Calculated properties

| Crystal | Case | Method | Remark | Result |
|---|---|---|---|---|
| gaseous NbCl | - | ωB97M-V//PBE0-D3(BJ) | - | spin multiplicity of the ground state 5 |
| gaseous VI4⁻ | anion of: vanadium tetraiodide | ωB97M-V//ωB97X-D3(BJ) | - | ground-state multiplicity 3 |
| gaseous nBu⁻ | anion of: butyl radical | ωB97M-V//ωB97X-D3(BJ) | the ion is at best metastable | ground-state multiplicity 1 |
| gaseous NiCp⁻ | anion of: (cyclopentadienyl)nickel | ωB97M-V//ωB97X-D3(BJ) | a ground state's spin is unsure | ground-state multiplicity 3 |
| gaseous WOI | name: iodooxotungsten | ωB97M-V//ωB97X-D3(BJ) | - | ground-state multiplicity 4 |
| gaseous Ru(PF3)2 | name: bis(trifluorophosphine)ruthenium | ωB97M-V//ωB97X-D3(BJ) | a ground state's spin is unsure | ground-state multiplicity 3 |
| gaseous Nb(SH)4⁻ | anion of: tetrakis(sulfanyl)niobium | ωB97M-V//ωB97X-D3(BJ) | a ground state's spin is unsure | ground-state multiplicity 3 |
| gaseous RuBr2(CO)4 | name: dibromotetracarbonylruthenium | ωB97M-V//ωB97X-D3(BJ) | - | ground-state multiplicity 1 |